Q: What does DFT-r2SCAN give for CrFe2Ni in I-4m2?
A: The unscreened Drude plasma frequency ħω_p is 4.16 eV, the minimum principal-axis bare plasma energy ħω_p,min is 4.09 eV, the position of the lowest plasmon resonance is 12.73 eV, the solar absorptance at zero transmittance is 39 %, the light transmittance τv of a 10 nm layer is 14 % and the bandwidth of hyperbolic dispersion is 0.00 eV.

Task: estimate the DFT-r2SCAN result for Ni3Si in I4/mmm.
Answer: unscreened Drude plasma frequency ħω_p 3.87 eV, minimum principal-axis bare plasma energy ħω_p,min 3.63 eV, position of the lowest plasmon resonance 19.84 eV, plasmonic figure of merit −ε′/ε″ at 633 nm 0.38, solar absorptance at zero transmittance 36 % and light transmittance τv of a 10 nm layer 21 %

Q: What does DFT-r2SCAN give for Y2PdGa in Amm2?
A: The unscreened Drude plasma frequency ħω_p is 3.03 eV, the minimum principal-axis bare plasma energy ħω_p,min is 2.12 eV, the position of the lowest plasmon resonance is 13.03 eV, the plasmonic figure of merit −ε′/ε″ at 633 nm is 0.17, the solar absorptance at zero transmittance is 42 % and the light transmittance τv of a 10 nm layer is 33 %.

Q: What does r²SCAN+U give for SrCoO3 in R-3m?
A: The unscreened Drude plasma frequency ħω_p is 3.58 eV, the position of the lowest plasmon resonance is 3.72 eV, the width of the transparent region above the plasmon frequency is 0.00 eV, the plasmonic figure of merit −ε′/ε″ at 633 nm is 0.40, the solar absorptance at zero transmittance is 49 % and the light transmittance τv of a 10 nm layer is 51 %.

Task: estimate the DFT-r2SCAN result for LaHfIn6 in P4/mmm.
Answer: unscreened Drude plasma frequency ħω_p 5.04 eV, minimum principal-axis bare plasma energy ħω_p,min 4.90 eV, position of the lowest plasmon resonance 12.17 eV, plasmonic figure of merit −ε′/ε″ at 633 nm 0.38, solar absorptance at zero transmittance 31 % and light transmittance τv of a 10 nm layer 18 %

Task: estimate the DFT-r2SCAN result for Mg6Sn5Bi in Immm.
Answer: unscreened Drude plasma frequency ħω_p 8.60 eV, minimum principal-axis bare plasma energy ħω_p,min 6.86 eV, position of the lowest plasmon resonance 12.81 eV, plasmonic figure of merit −ε′/ε″ at 633 nm 0.68, solar absorptance at zero transmittance 20 % and light transmittance τv of a 10 nm layer 21 %

Q: What does DFT-r2SCAN give for YHf4Ir5 in P4/mmm?
A: The unscreened Drude plasma frequency ħω_p is 4.82 eV, the minimum principal-axis bare plasma energy ħω_p,min is 1.39 eV, the position of the lowest plasmon resonance is 15.73 eV, the plasmonic figure of merit −ε′/ε″ at 633 nm is 0.16, the solar absorptance at zero transmittance is 42 % and the light transmittance τv of a 10 nm layer is 40 %.

Q: What does r²SCAN+rVV10 give for In4SnTe5 in I4/mmm?
A: The unscreened Drude plasma frequency ħω_p is 5.01 eV, the minimum principal-axis bare plasma energy ħω_p,min is 4.95 eV, the position of the lowest plasmon resonance is 14.15 eV, the solar absorptance at zero transmittance is 42 %, the light transmittance τv of a 10 nm layer is 19 % and the bandwidth of hyperbolic dispersion is 0.00 eV.